Fe₂GeO₅ in Cmcm / PBEsol / formation energy: -1.33 eV/atom
Pd2Ni2SnGe in P-1 / MACE-MPA-0 (machine-learned potential) / formation energy: -0.36 eV/atom
SrCaMgAsSb in Cmc21 / LDA (remark: doubtful: it includes the strain energy of another functional's geometry) / formation energy: -1.10 eV/atom
Ga₂In₆Sb₅PAs₂ in Cm / PBEsol / formation energy: -0.10 eV/atom
Y₂SiS in I4₁/amd / vdW-DF2 / formation energy: -1.51 eV/atom
CaMg₃CuSe₅ in Imm2 / HSE06 (remark: doubtful: it includes the strain energy of another functional's geometry) / formation energy: -1.21 eV/atom
NbAg₃ in Fm3̄m / RPA@r2SCAN / formation energy: 0.36 eV/atom
VAu₃ in P6₃/mmc / r2SCAN (remark: not the ground state; doubtful: it includes the strain energy of another functional's geometry) / formation energy: -0.02 eV/atom
WNiP in P6̄2m / HSE06 / formation energy: -0.38 eV/atom
Ca4Bi4O8IBr3 in Cm / TM (remark: doubtful: it includes the strain energy of another functional's geometry) / formation energy: -2.07 eV/atom
TiSb₂P₂ in Amm2 / rMS-RPBEl / formation energy: -0.17 eV/atom
Nb2AlCo5 in C222 / r2SCAN / formation energy: -0.09 eV/atom
U₃Ga₅ in Cmmm / rVV10 / formation energy: -0.14 eV/atom
Sc₃HfZr₂Ir₆ in Cmmm / LDA (remark: doubtful: it includes the strain energy of another functional's geometry) / formation energy: -0.94 eV/atom
Ta₄Pt₄Si₃Ge in Cm / PBEsol / formation energy: -0.54 eV/atom
CaAg3Ga3 in P21/m / vdW-DF-C09 (remark: doubtful: it includes the strain energy of another functional's geometry) / formation energy: -0.25 eV/atom
LaNiGe₃ in I4mm / PBEsol / formation energy: -0.70 eV/atom
LaFe₂AsN in Cmcm / MACE-MPA-0 (machine-learned potential) / formation energy: -0.72 eV/atom
CoNi₅In₂ in I4/mmm / SevenNet-0 (machine-learned potential) / formation energy: -0.01 eV/atom
Cd₆Te₄SSe in Cm / LDA (remark: doubtful: it includes the strain energy of another functional's geometry) / formation energy: -0.31 eV/atom
WMoS₃Te in Cm, 2D sheet, 1L nanosheet / rev-vdW-DF2 / formation energy: -0.69 eV/atom
AgCdGaTeSe₂ in Cc / r2SCAN / formation energy: -0.51 eV/atom
FePdSb₄ in P2₁/c / optB88-vdW (remark: doubtful: it includes the strain energy of another functional's geometry) / formation energy: 0.04 eV/atom
Mn5B2Ga in I4/mcm / PBEsol / formation energy: -0.30 eV/atom
GaAl3As2SbP in Pm / PBEsol / formation energy: -0.32 eV/atom
Co₃Cu in R3̄m / HSE06 (remark: doubtful: it includes the strain energy of another functional's geometry) / formation energy: -0.03 eV/atom
MgIn₆Sn₂ in P3̄m1 / MACE-MPA-0 (machine-learned potential) / formation energy: 0.01 eV/atom
Sr5Ga2Bi in I4/mcm / PBEsol / formation energy: -0.53 eV/atom
BaCuGa2 in Cmcm / HSE06 (remark: doubtful: it includes the strain energy of another functional's geometry) / formation energy: -0.37 eV/atom
CoPt₅ in P6̄2m / PBEsol / formation energy: 0.03 eV/atom
Ag₂Cu₄AsPS₈ in Pm / PBEsol / formation energy: -0.24 eV/atom
LaRh₂P₂ in P4/nmm / vdW-DF3-opt2 (remark: doubtful: it includes the strain energy of another functional's geometry) / formation energy: -1.16 eV/atom